Task: estimate the GW (G0W0 from PBE) result for Br2 P1 Pb2 Rb1 [P-6m2, #187] ((0001)-plane biaxial strain: -2%).
Answer: computed band gap 0.69 eV

Task: estimate the PET-OMAD-S+D3(BJ) (machine-learned potential) result for Al2 Ga1 In2 N5 [R3m, #160].
Answer: formation energy -0.69 eV per atom

Q: What does PBE give for ScHf3Al12 [P4mm] (-3% uniaxial strain along [001], other dimensions held)?
A: The mean distance to the nearest neighbour is 2.825 Å, the shortest distance from Sc to its first shell of neighbours is 2.815 Å and the longest distance from Sc to its first shell of neighbours is 2.961 Å.

Q: What does r²SCAN give for K1 O6 Sc1 Ti2 [Amm2, #38]?
A: The formation energy is -3.20 eV per atom.

Q: What does PBE give for ZrSi2O6 [C2/c]?
A: The volume is 13.3 Å³ per atom.

Q: What does HSE06@PBE give for Ca3CdF8 [Pm-3m]?
A: The computed band gap is 7.03 eV.

Task: estimate the PBE result for Cr2 Mo1 [Fd-3m, #227] (at the lattice parameters of TaCr2).
Answer: density of states within about 0.2 eV of the Fermi level 1.688 states/eV per atom and largest spin moment on one atom 0.001 μB

Q: What does PBE+U give for Bi1 Br1 Mn2 [P3m1, #156]?
A: The volume is 27.6 Å³ per atom.